Simulation summary

Calculations on the (101̄1) surface of α-titanium [P6₃/mmc] (11.0 Å film) with SevenNet-l3i5 (machine-learned potential) yield a surface energy of 1.08 J/m². As measured, Ti (P63/mmc) has a mean surface energy of 1.7 J/m². Calculations on the (010) surface of Ti₂Al [Pnma] (9.0 Å film) with PET-OMat-S (machine-learned potential) yield a surface energy of 1.73 J/m². Calculations on the (100) surface of CaMgSb₂ [Pmmn] (6.5 Å film) with PBEsol yield a surface energy of 0.88 J/m². Calculations on the (101) surface of Fe₂Ir₃Zn [P4/mmm] (7.8 Å film) with MACE-MPA-0 (machine-learned potential) yield a surface energy of 2.22 J/m². Calculations on the (112̄0) surface of cesium hexafluoroaurate [R3̄] (4.0 Å film) with optB88-vdW (remark: doubtful: it includes the strain energy of another functional's geometry) yield a surface energy of 0.24 J/m². Calculations on the (112̄0) surface of indium bismuthide [P6̄m2] (15.4 Å film) with r2SCAN+SOC yield a surface energy of 0.07 J/m². With r2SCAN+SOC, we obtain for the (112̄0) surface of La₃N₂S [P3̄m1] (7.6 Å film) a surface energy of 1.07 J/m². Calculations on the (11-20) surface of Hg2Zn2S3Te [P3m1] (10.1 Å film) with HISS (remark: doubtful: it includes the strain energy of another functional's geometry) yield a surface energy of 0.08 J/m². Calculations on the (100) surface of Sc₄GeO₈ [C2/m] (10.1 Å film) with SevenNet-0 (machine-learned potential) yield a surface energy of 0.98 J/m². With PBEsol, we obtain for the (010) surface of CdZnS₂ [Pna2₁] (11.9 Å film) a surface energy of 0.43 J/m². With PET-MAD-S 1.6 (machine-learned potential), we obtain for the (110) surface of LaYAl2 [P4/mmm] (5.2 Å film) a surface energy of 1.04 J/m². Calculations on the (100) surface of Cd₂STe [Pmn2₁] (10.9 Å film) with PBEsol yield a surface energy of 0.30 J/m².